When the reaction HfCpNCl* → HfNCl* + (Cp)* on Hf/N-terminated HfN(100) is calculated with rev-vdW-DF2 (remark: the saddle has no imaginary mode on a rigid slab; close to its periodic image, so may depend on the cell's size; the barrier may be too low, as DFT didn't follow the whole path; DFT didn't follow the whole path), the Hf-C distance in the transition state (breaking bond) is 3.03 Å, the net Bader charge on the adsorbate in the transition state is -1.29 e and the zero-point correction to the forward barrier is -0.05 eV. When an In atom (bonded to 5 O; 3.70 Å from the defect) at interstitial H (charge +1; as a hydroxyl; nearest metals Zn at 2.4 Å, Zn at 2.4 Å, Zn at 2.5 Å, Zn at 2.6 Å and In at 2.8 Å) in amorphous In-Zn-O with In:Zn = 1:2 is calculated with HSE06 on r²SCAN geometries (remark: such values missed their lab check, which had only other elements; a learned potential made the glass), the quadrupole coupling C_Q of ¹¹⁵In is -210 MHz. When an O atom (neighbours Ga at 1.81 Å (which has 4 O), In at 2.10 Å (6 O), In at 2.11 Å (6 O); 3.83 Å from the defect) at an O vacancy (charge +2; the missing O was bonded to 1 In and 2 Ga; nearest metals Ga at 1.8 Å, Ga at 2.2 Å, In at 2.7 Å, Ga at 3.5 Å and Ga at 3.5 Å) in amorphous In-Ga-O with In:Ga = 1:2 is calculated with r²SCAN with half a core hole (remark: such values missed their lab check; a learned potential made the glass; includes a lasting rearrangement of the glass), the shift of the onset of the O K-edge absorption (relative to the same atom without the defect) is -0.31 eV and the shift of the centroid of the O K-edge absorption (relative to the same atom without the defect) is -0.17 eV. We ran HSE06 on r²SCAN geometries on an O atom (neighbours Ga at 1.84 Å (which has 4 O), Zn at 1.87 Å (4 O), Ga at 1.91 Å (3 O); 2.93 Å from the defect) at an O vacancy holding one H (charge 0; as H on metal; the missing O was bonded to 3 Ga; nearest metals Ga at 2.0 Å, Ga at 2.0 Å, Ga at 2.1 Å, Ga at 3.2 Å and Ga at 3.4 Å) in amorphous Ga-Zn-O with Ga:Zn = 5:1 (remark: not checked against measurements; a learned potential made the glass; it may ionize in a larger cell; this form is never the stable one in HSE06) and found that its isotropic ¹⁷O hyperfine coupling is -161 MHz, its principal ¹⁷O hyperfine value (smallest in size) is -153 MHz, its principal ¹⁷O hyperfine value (middle in size) is -154 MHz and its principal ¹⁷O hyperfine value (largest in size) is -177 MHz. We ran optB86b-vdW on r²SCAN geometries on Mn impurity in NbC (Fm-3m, no. 225) (chemical-potential range limited by precipitation of the pure elements or by vacancies forming spontaneously, without other compounds as competing phases) (remark: not checked against measurements; this route is in doubt) and found that its equilibrium activation energy of diffusion as an interstitial, from its most stable site (Nb-rich) is 5.11 eV and its equilibrium activation energy of diffusion as an interstitial, from its most stable site (C-rich) is 5.23 eV. When the ligand transfer O* + PCl3 → O-PCl2* + Cl*, which hands Cl to a top Mg atom (originally bonded to 5 O) on adsorbate-free MgO(100) (surface unit cell of 1.41 nm²) is calculated with ωB97M-V//r²SCAN+rVV10 (remark: not checked against measurements; a higher saddle may lie on the way; the saddle covers only a later part of the step; the saddle may be that of another motion), the activation barrier (from the adsorbed state) is 0.45 eV and the transition-state energy (relative to the separated reactants) is -1.09 eV. When one Mg atom on suspended single-layer 1H-WSe2 with two adjacent Se2 double vacancies, each an empty column is calculated with HSE06+rVV10 on r²SCAN+rVV10 geometries (remark: not checked against measurements; a trap on the path costs more to leave; leaving the opening costs more), the barrier to pass through the sheet from where it lands is 1.82 eV. We ran LAK on r²SCAN geometries on tantalum-doped α-Ga2O3, R-3c, with Ta substituting for 1.56% of the Ga atoms (6.5×10²⁰ /cm³) (q = 0 dopants in a periodic supercell, undoped-host r2SCAN lattice parameters, 1 site symmetry, scalar-relativistic) (remark: not checked against measurements; another form is close in energy, and other methods may prefer it) and found that its mean energy of the lowest minority-spin Ta d level in the conduction band (above the valence band edge) is 5.59 eV, its bottom of the lowest minority-spin Ta d level in the conduction band (above the valence band edge) is 5.51 eV, its top of the lowest minority-spin Ta d level in the conduction band (above the valence band edge) is 5.69 eV, its filling of the lowest minority-spin Ta d level in the conduction band is 0.0 % and its share on Ta of the lowest minority-spin Ta d level in the conduction band is 70 %.